Computed values

Calculations on the (001) surface of YNiIn2 in Cmcm (14.5 Å film) with HSE06 yield an E_vac − EF of 4.1 eV.
Calculations on the (101̄0) surface of NbCrSi in P6̄2m (17.1 Å thin film) with PBEsol yield an E_vac − EF of 4.4 eV.
With PBEsol, we obtain for a thin (110)-oriented layer of NbPt₄Pd₂ (film thickness ~11 Å, plane indexed on the ordered lattice) an E_vac − EF of 5.2 eV.
Calculations on the (10-11) surface of Ti4C in R-3m (7.7 Å film) with HSE06 yield an E_vac − EF of 3.1 eV.
With r2SCAN+D3(BJ)-ATM, we obtain for the (11-20) surface of Ti4SiC2S in P-6m2 (7.7 Å film) an E_vac − EF of 3.5 eV.
Calculations on the (101̄0) surface of Pt₃Cu₂ in P3̄m1 (7.0 Å thin film) with r²SCAN yield an E_vac − EF of 5.1 eV.
With PBEsol, we obtain for the (010) surface of WRhPt in Imm2 (9.7 Å thin film) an E_vac − EF of 5.0 eV.
With MS-B86bl, we obtain for the (112̄0) surface of Ta₂AlC in R3m (9.2 Å thin film) an E_vac − EF of 3.5 eV.
Calculations on the (001) surface of SrP2 in P21/c (11.9 Å film) with LDA (remark: doubtful: the cells may differ in a second way, such as a distortion that only some of them made, so their differences needn't come from the stated change) yield an E_vac − EF of 4.1 eV.
Calculations on the (001) surface of La2PtPd2 in Immm (12.1 Å film) with r²SCAN yield an E_vac − EF of 2.3 eV.
Calculations on the (001) surface of Fe6CoPd5 in Immm (5.6 Å film) with PBEsol yield an E_vac − EF of 4.7 eV.
With PBEsol, we obtain for the (010) surface of LuNi in Pnma (8.0 Å thin film) an E_vac − EF of 3.8 eV.
With vdW-DF3-opt1, we obtain for the (0001) surface of YPt2Pd3 in R-3m (14.0 Å film) an E_vac − EF of 4.5 eV.
Calculations on the (100) surface of Sc2In3GaN6 in C2/m (4.8 Å film) with r2SCAN+SOC (remark: doubtful) yield an E_vac − EF of 4.0 eV.
Calculations on the (110) surface of Sc₂IrAl in P4/mmm (11.6 Å thin film) with PBEsol yield an E_vac − EF of 4.0 eV.
Calculations on the (110) surface of MnP-type ZrTe in Pnma (10.0 Å film) with r²SCAN yield an E_vac − EF of 3.8 eV.
Calculations on the (112̄0) surface of AuCu₃Sn₂Bi₂ in P3m1 (10.7 Å thin film) with HSE06 yield an E_vac − EF of 4.3 eV.
Calculations on the (101̄0) surface of Hf₃C₂N in P3̄m1 (5.6 Å thin film) with vdW-DF3-opt2 yield an E_vac − EF of 4.5 eV.
With mBEEF, we obtain for the (0001) surface of Ir₃Al₄ in R3̄m (6.7 Å thin film) (remark: doubtful) an E_vac − EF of 4.6 eV.
Calculations on the (010) surface of Au₉Sn in C2/m (6.2 Å thin film) with PBEsol yield an E_vac − EF of 5.0 eV.
With optB88-vdW, we obtain for a (110) film of ZrTiCoPd (about 8 Å thick (on the ordered crystal's own axes), with Ni for the outermost Co) an E_vac − EF of 3.6 eV.
Calculations on the (100) surface of W3CrB4 in Imm2 (4.6 Å film) with PBEsol yield an E_vac − EF of 4.7 eV.
Calculations on a thin (010)-oriented layer of TaPt₂Si₃ (~9 Å thick, indexed on the ordered crystal's axes, outermost Ta replaced by V) with r²SCAN yield an E_vac − EF of 4.2 eV.
Calculations on the (100) surface of Ta₂NbW₅ in I4/mmm (4.5 Å thin film) with HSE12s yield an E_vac − EF of 4.7 eV.